Task: estimate the DFT (r2SCAN) result for Cs2RbGaO3 (space group C2/m).
Answer: mean Bader charge (Cs) 0.80 e, mean Bader charge (Rb) 0.83 e, mean Bader charge (Ga) 1.78 e and mean Bader charge (O) -1.40 e

Task: estimate the hybrid DFT (HSE06) result for orthorhombic AlSCl (space group Pca2₁, No. 29).
Answer: theoretical least direct gap 5.75 eV and theoretical band gap with spin-orbit coupling 5.63 eV

Q: What does r2SCAN+rVV10 give for triclinic CsCuS₄ (cesium copper sulfide) (space group P1̄, No. 2)?
A: The theoretical band gap is 1.34 eV.

Task: estimate the r2SCAN+rVV10 shifted to the HSE06 gap result for monoclinic K₃La₂AcSe₆ (potassium lanthanum actinium selenide) (space group C2/m, No. 12).
Answer: refractive index at long wavelengths 2.22, electronic permittivity 4.93, refractive index at 589 nm 2.35, birefringence at long wavelengths 0.121, birefringence at 589 nm 0.157 and Abbe number 12